At the DFT (r2SCAN) level, Pa3Tc2PdSn3 (P-62m) shows a magnetic moment of 0.00 Bohr magnetons per atom.
According to DFT (r2SCAN), Ni3ZnGa2 (P6/mmm) has a magnetic moment of 0.00 Bohr magnetons per atom.
According to r2SCAN+U, LuCu6Ta7O22 (P-1) has a magnetic moment of 0.00 Bohr magnetons per atom.
According to DFT (r2SCAN), Ba4Mo6O19 (I23) has a magnetic moment of 0.00 Bohr magnetons per atom.
According to hybrid DFT (HSE06), Ag3SbO4 (Pmn21) has a magnetic moment of 0.00 Bohr magnetons per atom.
According to DFT (r2SCAN), Zr2Se2S (Fddd) has a magnetic moment of 0.00 Bohr magnetons per atom.
At the r2SCANh level, Ag2MgSiS4 (I-4) shows a magnetic moment of 0.00 Bohr magnetons per atom.
At the r2SCAN+rVV10 level, K2AgInSb2 (Ibam) shows a magnetic moment of 0.00 Bohr magnetons per atom.
At the r2SCAN+rVV10 level, Cu3GeS4 (I-42m) shows a magnetic moment of 0.00 Bohr magnetons per atom.
At the DFT (PBEsol) level, HfTiNb2C2N2 (P4/mmm) shows a magnetic moment of 0.00 Bohr magnetons per atom.
At the DFT (r2SCAN) level, LiNi3O4 (Pm-3m) shows a magnetic moment of 0.00 Bohr magnetons per atom.
At the DFT (r2SCAN) level, Tl2TiTa2WO11 (C2/c) shows a magnetic moment of 0.00 Bohr magnetons per atom.
At the r2SCANh level, SrWON2 (Pna21) shows a magnetic moment of 0.00 Bohr magnetons per atom.
At the r2SCAN+rVV10 level, RhAsSe (Pca21) shows a magnetic moment of 0.00 Bohr magnetons per atom.
According to DFT (r2SCAN), Sr2LaZnTe2 (P-3m1) has a magnetic moment of 0.00 Bohr magnetons per atom.
At the DFT (r2SCAN) level, TmMn6GaGe5 (Cmm2) (remark: 4f moments left out) shows a magnetic moment of 0.00 Bohr magnetons per atom.
At the DFT (r2SCAN) level, Y2Mo3O12 (P-1) shows a magnetic moment of 0.00 Bohr magnetons per atom.
According to r2SCAN+rVV10, CaSi2Se2 (P-3m1) has a magnetic moment of 0.00 Bohr magnetons per atom.
According to PBE0, SrO2 (I4/mmm) has a magnetic moment of 0.00 Bohr magnetons per atom.
According to r2SCAN+rVV10, CoMoTe4 (P3m1) has a magnetic moment of 0.00 Bohr magnetons per atom.
At the DFT (r2SCAN) level, ordered Sr0.5Ca0.5N2 (I41/amd) shows a magnetic moment of 0.00 Bohr magnetons per atom.
At the DFT (r2SCAN) level, CuAg2Zn3 (P-62m) shows a magnetic moment of 0.00 Bohr magnetons per atom.
At the DFT (r2SCAN) level, VMnCo4Ge2 (Amm2) shows a magnetic moment of 1.00 Bohr magnetons per atom.
At the DFT (r2SCAN) level, Ag3Zn3In (I4mm) shows a magnetic moment of 0.00 Bohr magnetons per atom.
According to DFT (r2SCAN), YSc3 (Cmcm) has a magnetic moment of 0.00 Bohr magnetons per atom.
At the DFT (r2SCAN) level, Zr2Co6B (Fm-3m) shows a magnetic moment of 0.32 Bohr magnetons per atom.
At the DFT (r2SCAN) level, YMg(CN2)N (R3m) shows a magnetic moment of 0.00 Bohr magnetons per atom.
According to DFT (LDA), Sc6CoTe2 (P-62m) has a magnetic moment of 0.00 Bohr magnetons per atom.
According to r2SCAN+U, Fe2Cr3O12 (Pbcn) has a magnetic moment of 0.00 Bohr magnetons per atom.
At the hybrid DFT (HSE06) level, CuAlS2 (copper aluminum sulfide) (P21) shows a magnetic moment of 0.00 Bohr magnetons per atom.
According to DFT (r2SCAN), TaSbO5 (P-1) has a magnetic moment of 0.00 Bohr magnetons per atom.
At the r2SCAN+U level, BeAl2TiO6 (Pnma) shows a magnetic moment of 0.00 Bohr magnetons per atom.